Calculated properties

Calculations on Ta on Si's site in β-Si3N4 [P63/m] (charge 0, spin 1/2, about Cs symmetry, nucleus: Si with 4 N at 1.69 to 1.74 Å, 3.04 Å from the atom with the most spin, mean of 2 alike) with r²SCAN on HSE06 geometries yield a net unpaired spin inside the atomic Voronoi polyhedron of 0.013 electrons.
With PBEsol on HSE06 geometries, we obtain for a carbon divacancy in 4H-carborundum (4H polytype, charge +1, spin 1/2, on the hexagonal site of C and the quasi-cubic site of C, about Cs symmetry, nucleus: Si with 3 C at 1.87 to 1.91 Å and 1 Si at 2.62 Å, with the most spin, mean of 2 alike) a net unpaired spin inside the atomic Voronoi polyhedron of 0.205 electrons.
Calculations on interstitial Fe in monoclinic HfO2 [P21/c] (charge +2, spin 2, about Ci symmetry, nucleus: Hf with 7 O at 2.04 to 2.24 Å and 1 Fe at 2.54 Å, 2.54 Å from the atom with the most spin, mean of 2 alike) with HSE yield a net unpaired spin inside the atomic Voronoi polyhedron of -0.022 electrons, a s-projected spin magnetization within the atom's PAW sphere of -0.001 electrons, a N$_p$↑ − N$_p$↓ in the atom's PAW sphere of -0.001 electrons and a d-orbital spin population in the atom's PAW sphere of -0.020 electrons.
Calculations on a substitutional Cu impurity in elemental silicon (charge +1, spin 1, about C3v symmetry, nucleus: Si with 3 Si at 2.35 to 2.36 Å and 1 Cu at 2.42 Å, 2.42 Å from the atom with the most spin) with DD-PBE0 on HSE06 geometries (remark: the ground state is unsure) yield a net unpaired spin inside the atomic Voronoi polyhedron of 0.050 electrons.
With PBEsol on HSE06 geometries, we obtain for N on O's site next to interstitial F in alpha-quartz SiO2 [P3221] (charge -1, spin 1/2, about C1 symmetry, nucleus: Si with 3 O at 1.62 to 1.63 Å and 1 N at 1.69 Å, 1.69 Å from the atom with the most spin) a net unpaired spin inside the atomic Voronoi polyhedron of 0.026 electrons.
With HSE, we obtain for N on O's site next to a vacancy of O in Si2N2O [Cmc21] (charge +2, spin 1/2, about Cs symmetry, nucleus: Si with 1 O at 1.61 Å and 3 N at 1.70 to 1.75 Å, 4.18 Å from the atom with the most spin, mean of 2 alike) a net unpaired spin inside the atomic Voronoi polyhedron of 0.003 electrons, a N$_p$↑ − N$_p$↓ in the atom's PAW sphere of 0.001 electrons and a d-orbital spin population in the atom's PAW sphere of 0.001 electrons.
With DD-PBE0 on HSE06 geometries, we obtain for Cr on In's site in bixbyite In2O3 [Ia-3] (charge 0, spin 3/2, on the In site with 6 O at a mean 2.18 Å, about S6 symmetry, nucleus: In with 6 O at 2.13 to 2.24 Å, 3.81 Å from the atom with the most spin, mean of 6 alike) a net unpaired spin inside the atomic Voronoi polyhedron of 0.001 electrons.
With r²SCAN on HSE06 geometries, we obtain for a N substitutional on O paired with an Al substitutional on Zn in monoclinic indium gallium zinc oxide [P2/m] (Ga and Zn ordered in rows, charge +1, spin 1/2, on the O site with 2 Ga and 2 Zn at a mean 2.03 Å, about Cs symmetry, nucleus: O with 2 Ga at 1.89 to 2.17 Å and 2 Zn at 1.96 to 1.99 Å, 2.81 Å from the atom with the most spin, mean of 2 alike) a net unpaired spin inside the atomic Voronoi polyhedron of 0.030 electrons.
With DD-PBE0 on HSE06 geometries, we obtain for the As vacancy in gallium monoarsenide (charge 0, spin 1/2, about Cs symmetry, nucleus: Ga with 4 As at 2.45 to 2.46 Å, 4.13 Å from the atom with the most spin) (remark: this charge is never the stable one) a net unpaired spin inside the atomic Voronoi polyhedron of 0.023 electrons.
Calculations on a vacancy of Si in HfSiO4 [I41/amd] (charge -1, spin 1/2, about C1 symmetry, nucleus: Hf with 8 O at 2.08 to 2.26 Å, 3.08 Å from the atom with the most spin) with PBEsol on HSE06 geometries yield a net unpaired spin inside the atomic Voronoi polyhedron of 0.006 electrons.
With PBEsol on HSE06 geometries, we obtain for a N substitutional on O in rutile tin(IV) oxide [P4$_2$/mnm] (charge +2, spin 1/2, about C1 symmetry, nucleus: Sn with 5 O at 1.94 to 2.44 Å and 1 N at 2.06 Å, 2.06 Å from the atom with the most spin) (remark: this charge is never the stable one) a net unpaired spin inside the atomic Voronoi polyhedron of -0.004 electrons.